We ran PET-OMAD-S (machine-learned potential) on the (11-20) surface of Mg4IrPtIn2 (P-6m2) (4.6 Å film) and found that its surface energy γ is 0.90 J/m2.
We ran r2SCAN+SOC on a neutral Zr vacancy in BaZrP2 (R-3m) (28-atom cell) (remark: doubtful: the average over energy may be far from the value at the Fermi level itself, and can even change the other way) and found that its electronic DOS in a window of about ±0.4 eV centered on the Fermi energy is 0.478 states/eV per atom.
When the Na5GaGe2 (001) surface (P21/m) (8.1 Å slab) is calculated with r2SCAN+SOC, the VBM depth below vacuum is 2.64 eV.
We ran DFT (r2SCAN) on an Ag-for-Cu substitution (Ag_Cu) (site 3 of 3) in Sr5Cu3 (Fmmm) (site fraction 1/12) and found that its electronic DOS in a window of about ±0.4 eV centered on the Fermi energy is 0.669 states/eV per atom.
We ran DFT-PBEsol on a Ti-for-In substitution (Ti_In) in fluorite-type AuIn2 (x_Ti = 12.5%) and found that its electronic DOS in a window of about ±0.4 eV centered on the Fermi energy is 0.529 states/eV per atom, its spin polarization around the Fermi energy is 4.31 %, its M_tot per cell is 0.261 Bohr magnetons and its maximum local spin moment is 0.179 Bohr magnetons.
When V2W2B3C (Cm) is calculated with DFT (LDA) (remark: doubtful: it includes the strain energy of another functional's geometry), the enthalpy of mixing ΔH_mix from the Amm2 end members VWB2 and VWC2 is 110.1 meV/atom.
When a (001) thin film of Ca3Mg2In2 (thickness t ≈ 10 Å (ordered-cell indices), Li substitution at the outermost Ca sites) is calculated with DFT (LDA), the E_vac − EF is 3.17 eV.
We ran DFT-PBEsol on a Nb-for-W substitution (Nb_W) (next to 11 Pd and 1 W) in W3Pd13 (Amm2) (site fraction 1/6) and found that its electronic DOS in a window of about ±0.4 eV centered on the Fermi energy is 0.758 states/eV per atom.
When a (110) thin film of CaLaS2 (approximately 12 Å thick, {100} in cubic notation, with strontium replacing the outermost calcium) is calculated with DFT-PBEsol, the E_vac − EF is 1.94 eV.
We ran MEAM (force field) on the fcc cobalt (111) surface (10.0 Å slab) and found that its surface energy γ is 2.09 J/m2. In experiments on Co (Fm-3m), the mean surface energy is 2.282 J/m² (high temperature, near melting point).
We ran TASK on the MgHg2Te3 (100) surface (Imm2) (9.2 Å slab) and found that its electron affinity is 3.55 eV.
When In substituting for Ge (site 2 of 3) in Sn2Ge3 (C2/m) (1 in 18) is calculated with hybrid DFT (HSE06), the electronic DOS in a window of about ±0.4 eV centered on the Fermi energy is 0.129 states/eV per atom.